| Compound | Symmetry | Method | Lowest optical phonon at the zone centre (negative if imaginary) [cm⁻¹] | Mean electronic relative permittivity | Long-wavelength refractive index (mean over directions) | Birefringence (extraordinary less ordinary index) |
|---|---|---|---|---|---|---|
| AuAlS2 | P63/mmc | r2SCAN+D4 | 33.09 | 7.100 | 2.664 | 0.354 |